Simulation summary

## bare Ru(0001), band of the C-C stretch of CH3 bonded to C (the lower in wavenumber of 2 such; one mode per cell) at the reacting site after the step AlMe2(OiPr) → AlMe(OiPr)* + Me*, 1.0 nm² cell
DFT (PBEsol) results
remark: such values missed their lab check in r2SCAN+rVV10; the product may have lower forms
harmonic vibrational frequency: 825 1/cm

## amorphous InGaZnO4 of low density (4.75 g/cm³), nearest metal to an H on metal at an O vacancy holding one H (charge +1)
LAK ΔSCF on r2SCAN geometries results
remark: not checked against measurements; a learned potential made the glass; some sites include a lasting rearrangement of the glass
intersite spread in the chemical shift of the Ga 2p photoelectron binding energy (1σ, restricted to the 13 sites where that atom is Ga): 0.30 eV

## clean GaSb(110) surface, etch step NF3(g) → F (on 1 Ga) + NF2 (on 1 Sb) (NF3 breaking its N-F bond), in-plane cell area of 1.58 nm²
transition-state theory on r2SCAN+rVV10 results
remark: not checked against measurements
log10(r/s⁻¹) for barrier crossing per vacant site from the gas at 1 Torr and 25 °C: 3.9
log10(r/s⁻¹) for barrier crossing per vacant site from the gas at 1 Torr and 250 °C: 3.4
log10(r/s⁻¹) for barrier crossing per vacant site from the gas at 1 Torr and 600 °C: 3.3
base-10 logarithm of the first-order rate constant in s⁻¹ for reaction of the adsorbed reactant at 25 °C: 11.4
base-10 logarithm of the first-order rate constant in s⁻¹ for reaction of the adsorbed reactant at 250 °C: 11.7

## one additional N atom incorporated in an amorphous Ir₄₅Ta₅₅ matrix, in one cell, at the highest saddle of the easiest endless path, with nearby atoms Ta 1.93, Ir 1.97, Ta 2.16, Ta 2.22 Å away, without zero-point energy
RPBE on rescaled r2SCAN geometries results
remark: not checked against measurements; for H in metallic glasses such barriers are mostly above the measured ones; a learned potential made the glass
per-atom permeation barrier relative to gaseous N₂: 0.86 eV
activation energy for diffusion: 2.98 eV